Simulation summary

At the rev-vdW-DF2 level, CH3CHO adsorbed on Al/Rh-terminated RhAl(110) shows a nearest-neighbour C_ads–Rh_surf distance of 2.16 Å, a nearest-neighbour O_ads–Al_surf distance of 1.84 Å, a nearest-neighbour O_ads–Rh_surf distance of 2.34 Å, a longest intra-adsorbate C-H bond length of 1.11 Å, a C–C bond distance in the adsorbate of 1.51 Å and a C-O bond length of the adsorbed species of 1.41 Å.